Simulation summary

We ran EAM (force field) on TiW [Pm-3m] ((001) in-plane biaxial strain of -0.5%) and found that its total energy per atom referenced to zero strain is 0.796 meV/atom and its mean biaxial stress (tension positive) is -1.537 GPa.
When Ta2NbN3 [P-6] is calculated with revPBE, the volume is 12 Å³ per atom.
When ZnSiN2 [R3m] ((0001) in-plane biaxial strain of +1.6%) is calculated with DFT-LDA, the total energy per atom referenced to zero strain is 6.343 meV/atom and the mean biaxial stress (tension positive) is 6.630 GPa.
When TiCrAlC [P-3m1] is calculated with GGA-PBE, the a-axis lattice constant is 2.963 angstrom, the cell length c is 13.12 angstrom, the mass per unit volume is 4.624 g/cm3, the nearest-neighbor distance averaged over all atoms is 2.193 angstrom, the minimum first-shell coordination distance d_min of Cr is 1.991 angstrom and the maximum distance from Cr to its first-shell neighbors is 1.991 angstrom.